At the GGA-PBEsol level, ordered ZnSe₀.₂₅Te₀.₅S₀.₂₅ in Cm shows an average electron effective mass of 0.11 mₑ.